Calculated properties

crystal	case	theory	⁶⁹Ga quadrupole coupling constant [MHz]	electric field gradient asymmetry parameter	Voronoi spin population of the atom [electrons]	s contribution to the site's PAW-sphere spin magnetisation [electrons]	integrated p spin density inside the atomic PAW sphere [electrons]
gallium(III) nitride	Co interstitial, charge +1, spin 1, about C3v symmetry, nucleus: Ga with 4 N at 1.94 to 1.95 Å, 4.06 Å from the atom with the most spin, mean of 3 alike	HSE06	7.15	0.21	0.009	0.005	0.006